[PBEsol] polar o-HfO2 with 6.25% of the cations replaced by Ba and 3.12% of the O sites left vacant as compensation, (111) film, ε_xx = ε_yy = +2%, single SQS cell (Hf30Ba2O62) (remark: not checked against measurements): calculated bandgap energy (counting any defect levels) = 4.0 eV
[LDA] rock-salt Al0.75Sc0.25N co-doped with 8.33 at.% Ca and 8.33 at.% Zr (cation basis), σ = 0, single SQS configuration, Al28Sc12Zr4Ca4N48 (remark: the same calculation in HSE06 missed its lab check): calculated bandgap energy (counting any defect levels) = 0.4 eV
[DD-PBE0 on r2SCAN+rVV10 geometries] rock-salt MgO:Ge with 1 Ge_Mg and 1 Mg vacancy in 16 formula units, lowest in energy of the arrangements tried, relaxed to σ_ij = 0, I4/mmm space group (remark: not checked against measurements): calculated bandgap energy = 7.5 eV
[HSE06 on r2SCAN+rVV10 geometries] polar orthorhombic (Pca21) HfO2 with Mg on 3.12% of the cation sites and W on 3.12% of the cation sites, stress-free, one quasi-random Hf30MgWO64 cell, lowest unconstrained path found for polarization reversal in 32 formula units: calculated bandgap energy (at the transition state) = 3.9 eV
[HSE06 on r2SCAN+rVV10 geometries] layered hexagonal (held flat) GaN with Li on 2.08% of the cation sites and Si on 4.17% of the cation sites, stress-free, one quasi-random Ga45Si2LiN48 cell (remark: this method missed its lab check): calculated bandgap energy (counting any defect levels) = 2.7 eV
[HSE06 on r2SCAN+rVV10 geometries] magnesium- and hafnium-codoped wurtzite Al0.67Sc0.33N, with 4.17% and 4.17% of cation sites occupied, respectively, zero external stress, single Al28Sc16Hf2Mg2N48 SQS cell, concerted ferroelectric switching via layered hexagonal geometry: calculated bandgap energy (at the transition state) = 2.7 eV
[r2SCAN+rVV10] Y-Mo co-doped m-HfO2 (P21/c), 6.25 cat% Y and 3.12 cat% Mo, σ = 0, single SQS configuration, Hf29Y2MoO64 (remark: not checked against measurements): calculated bandgap energy (counting any defect levels) = 2.0 eV
[optB86b-vdW] 6-layer WS2 with the layer registry AbA/BcB/CaC/BcB/CaC/BcB, stacking sequence read from the bottom up, capital letters denote anions (remark: not checked against measurements): calculated bandgap energy = 1.1 eV
[r2SCAN+rVV10] monolayer ZrS2 on a polar monolayer of α-In2Se3-type In2Te3, 2×2 on √3×√3 cells, rotated by 30°, the polar layer strained to fit, the polar layer's dipole away from ZrS2, which lies on its sixfold side (remark: not checked against measurements): calculated bandgap energy = 0.5 eV
[HSE06 on r2SCAN+rVV10 geometries] antipolar orthorhombic (Pbca) ZrO2 with La on 6.25% of the cation sites and compensating vacancies on 1.56% of the O sites, clamped to the polar phase's (111) plane at +1% biaxial strain, in its own lowest orientation, one quasi-random Zr30La2O63 cell (remark: not checked against measurements): calculated bandgap energy (counting any defect levels) = 5.1 eV
[HSE06] tetragonal P42/nmc ZrO2 co-doped with V on 6.25% of cation sites and N on 3.12% of anion sites, σ = 0, single SQS configuration, Zr30V2O62N2 (remark: not checked against measurements): calculated bandgap energy (counting any defect levels) = 4.2 eV
[PBEsol] Ti:Hf0.25Zr0.75O2 in the antipolar Pbca phase, 3.12 cation% Ti, σ = 0, single SQS configuration, Zr24Hf7TiO64 (remark: not checked against measurements): calculated bandgap energy (counting any defect levels) = 3.1 eV
[HSE06 on r2SCAN+rVV10 geometries] Cd-substituted wurtzite ZnO (8.33% cation-site substitution), (0001) film with ε_xx = ε_yy = +3% in the film plane, one Zn44Cd4O48 SQS supercell, all dipoles reversed together via the layered hexagonal structure: calculated bandgap energy (at the transition state) = 2.6 eV
[HSE06 on r2SCAN+rVV10 geometries] (La, Na) co-doped Ruddlesden-Popper Sr4Ti3O10 (2 La and 2 Na on Sr sites per 2 formula units), lowest arrangement found, stress-free, space group Pc (remark: not checked against measurements; the Ruddlesden-Popper cell can't hold tilts that may lower it; its symmetry isn't settled): calculated bandgap energy = 3.7 eV
[HSE06 on r2SCAN+rVV10 geometries] layered hexagonal GaN alloyed with Mg and W (12.5% and 4.17% of the cation sublattice, respectively), flat layers imposed, σ = 0, single SQS configuration, Ga40Mg6W2N48 (remark: this method missed its lab check): calculated bandgap energy (counting any defect levels) = 2.2 eV
[HSE06 on r2SCAN+rVV10 geometries] α-PbO2-type TiO2 with 1 Y for Ti and 1 Sb for Ti in 16 formula units, lowest arrangement found, stress-free, space group P1 (remark: not checked against measurements; the α-PbO2-type cell's phonons weren't tested): calculated bandgap energy = 4.1 eV
[HSE06 on r2SCAN+rVV10 geometries] planar-constrained hexagonal h-Zn0.67Mg0.33O doped with Sc on 12.5% of cation sites and charge-balanced by 6.25% cation vacancies, σ = 0, single SQS configuration, Zn23Mg16Sc6O48 (remark: this method missed its lab check): calculated bandgap energy (counting any defect levels) = 3.0 eV
[HSE06 on r2SCAN+rVV10 geometries] Na/Ta co-doped SrTiO3 perovskite (2 Na replacing Sr and 2 Ta replacing Ti per 8 f.u.), Cm (No. 8), one SQS, σ_ij = 0 (remark: not checked against measurements): calculated bandgap energy = 3.6 eV
[rev-vdW-DF2] bilayer of GaSe-type Ga2SSe (Se-Ga-Ga-S from the bottom) on GaS in AbbA CaaC stacking, stacking notation starts at the bottom, capitals mark anions, common in-plane lattice imposed on the layers (remark: not checked against measurements): calculated bandgap energy = 1.7 eV
[LDA] tetragonal (P42/nmc) ZrO2 co-doped with Y on 3.12% and Gd on 3.12% of the cation sites, with compensating vacancies on 1.56% of the O sites, σ = 0, single SQS configuration, Zr30YGdO63 (remark: not checked against measurements; 4f levels left out): calculated bandgap energy (counting any defect levels) = 3.9 eV
[HSE06 on r2SCAN+rVV10 geometries] Ti-substituted Pca2₁ HfO2, 12.5% of cation sites, in-plane lattice fixed to the polar phase's (111) plane at 0% biaxial strain, most stable orientation of this phase, one Hf28Ti4O64 special quasirandom structure (remark: not checked against measurements): calculated bandgap energy (counting any defect levels) = 4.6 eV
[HSE06 on r2SCAN+rVV10 geometries] beryllium- and titanium-codoped wurtzite AlN, with 25% and 25% of cation sites occupied, respectively, fully relaxed, one Al24Be12Ti12N48 SQS, lowest unconstrained polarization switching pathway found for 48 f.u.: calculated bandgap energy (at the transition state) = 2.8 eV
[HSE06 on r2SCAN+rVV10 geometries] Sr5Zr4O13 (Cmc21, no. 36): calculated bandgap energy = 5.4 eV
[PBEsol] strontium and molybdenum co-doped HfO2, antipolar orthorhombic phase (Pbca), at 6.25% and 6.25% of cation sites, respectively, σ = 0, single SQS configuration, Hf28Sr2Mo2O64 (remark: not checked against measurements): calculated bandgap energy (counting any defect levels) = 1.7 eV
[HSE06 on r2SCAN+rVV10 geometries] bilayer of GaSe-type GaInSe2 (Se-Ga-In-Se from the bottom) on SnSe2 in AbC BaaB stacking, stacking notation starts at the bottom, capitals mark anions, common in-plane lattice imposed on the layers (remark: not checked against measurements): calculated bandgap energy = 1.1 eV
[DD-PBE0 on r2SCAN+rVV10 geometries] rocksalt-structured SrO/BaO superlattice with (111) interfaces, periodic 2/2 stack of cation planes, vanishing stress tensor, sp. gr. R-3m (remark: not checked against measurements): calculated bandgap energy = 4.5 eV
[HSE06 on r2SCAN+rVV10 geometries] Sr-Nb co-doped m-HfO2 (P21/c), 3.12 cat% Sr and 6.25 cat% Nb, σ = 0, single SQS configuration, Hf29Nb2SrO64 (remark: not checked against measurements): calculated bandgap energy (counting any defect levels) = 4.6 eV
[HSE06 on r2SCAN+rVV10 geometries] wurtzite AlN with Ga on 12.5% of the cation sites and Y on 12.5% of the cation sites, stress-free, one quasi-random Al36Ga6Y6N48 cell, uniform polarization reversal through the layered hexagonal structure: calculated bandgap energy (at the transition state) = 3.6 eV
[rev-vdW-DF2] AbC BcA-stacked parallel CdCl2-on-HfSe2 heterobilayer, stacking notation starts at the bottom, capitals mark anions, common in-plane lattice imposed on the layers (remark: not checked against measurements): calculated bandgap energy = 0.6 eV
[HSE06 on r2SCAN+rVV10 geometries] zinc blende GaN with Sr on 4.17% of the cation sites and Hf on 4.17% of the cation sites, stress-free, one quasi-random Ga44Sr2Hf2N48 cell (remark: this method missed its lab check): calculated bandgap energy (counting any defect levels) = 2.3 eV
[LDA] zinc-blende-type GaN alloyed with Zn and Sn at cation fractions of 4.17% and 4.17%, respectively, σ = 0, single SQS configuration, Ga44Zn2Sn2N48 (remark: the same calculation in HSE06 missed its lab check): calculated bandgap energy (counting any defect levels) = 1.1 eV
[HSE06 on r2SCAN+rVV10 geometries] zinc- and germanium-codoped wurtzite AlN, with 25% and 25% of cation sites occupied, respectively, fully relaxed, one Al24Zn12Ge12N48 SQS, lowest unconstrained polarization switching pathway found for 48 f.u.: calculated bandgap energy (at the transition state) = 2.7 eV